First-principles data

[rev-vdW-DF2] bare Ir(111) surface, ordered monolayer of the thiol C7H8S (R-SH → RS* + ½ H2, R = benzyl), 5.24 molecules per nm², 2 per cell (remark: this kind of calculation missed its lab check; such tilts were far too large): mean tilt of the tails from the surface normal = 12.5 degrees
[rev-vdW-DF2] bare Au(111) surface, ordered monolayer of the amine C8H19N (R-NH2 → RNH2*, R = octyl), 3.92 molecules per nm², 2 per cell (remark: this kind of calculation missed its lab check; such tilts were far too large; without the herringbone reconstruction; not every molecule is bonded to the surface): mean tilt of the tails from the surface normal = 50 degrees